Calculated properties

Compound  Case  Functional  Remark  Total electron ionization (EI) cross-section maximum [Å²]  Electron energy at the ionization cross section maximum [eV]
gaseous RuMeCl3  name: trichloro(methyl)ruthenium  binary-encounter-Bethe (BEB) theory on G0W0 levels//ωB97X-D3(BJ)  not checked against measurements; a ground state's spin is unsure  19.1  71